* potassium sodium niobate [#6], -0.75% biaxial strain in the (001) plane: HSE06 calculated smallest direct gap 4.054 eV
* Na2LiRhH6 [P-3m1], -0.8% biaxial strain in the (0001) plane: r2SCAN calculated smallest direct gap 3.428 eV
* GaB2P3 [#156]: LDA (remark: doubtful: the gap is so narrow that the bands may be crossed or inverted) calculated smallest direct gap 1.270 eV
* Sr4GeSe5 [#79]: HSEsol calculated smallest direct gap 3.118 eV
* H2InCl5 [#1], on the lattice of H2GaCl5: evGW0@r2SCAN calculated smallest direct gap 6.809 eV
* lead zirconate [#148], on the lattice of CaZrO3: r2SCAN calculated smallest direct gap 3.247 eV
* chalcostibite copper antimony disulfide, -0.5% uniaxial strain along [001]: DD-RSH-CAM calculated smallest direct gap 1.702 eV; vs experimental value: unstrained CuSbS2 (Pnma): smallest direct gap 1.6 eV (300 K, optical absorption)
* MgScNS [P4/mmm]: r2SCANh calculated smallest direct gap 1.791 eV
* Ga4AlBN6 [#146]: DD-PBE0+SOC calculated smallest direct gap 4.353 eV
* Pb2CdS2Se [Cm], +3% biaxial strain in the (001) plane, other dimensions held: HSE06 calculated smallest direct gap 1.733 eV
* Cd2SSe [#141], -0.75% biaxial strain in the (001) plane: HSE06 calculated smallest direct gap 1.530 eV, elastic strain energy 1.041 meV per atom, average in-plane stress (tensile positive) -1.044 GPa
* Ga2AlP2Bi [#119]: r2SCAN0 calculated smallest direct gap 1.391 eV